Formula  Space group  Case  Method  Remark  Result
zinc-blende SiGe  F-43m  Y on Si's site, an ordered alloy, in its lowest form at each charge  HSE06  it may have changed its form; not checked against measurements  ΔEf at -2% biaxial strain in the (001) plane, lowest-energy defect orientation, q = 0 141 meV; ΔEf at +2% biaxial strain in the (001) plane, lowest-energy defect orientation, q = 0 -307 meV; formation enthalpy change of the defect in charge state 0 with uniaxial loading along [110] to -1% strain, preferred orientation 22 meV
Si  -  substitutional technetium (TcSi), in its lowest form at each charge  HSE06  a charge isn't stable at this strain  formation energy relative to the unstrained crystal at -2% biaxial strain in the (001) plane, most stable orientation, defect charge +1, Fermi energy at the valence band edge 114 meV; formation energy relative to the unstrained crystal at +2% biaxial strain in the (001) plane, most stable orientation, defect charge +1, Fermi energy at the valence band edge 100 meV; change in defect formation energy at -1% strain under uniaxial stress along [110] for charge state +1, most favorable orientation, Fermi level at the VBM 80 meV; change in defect formation energy at +1% strain under uniaxial stress along [110] for charge state +1, most favorable orientation, Fermi level at the VBM 25 meV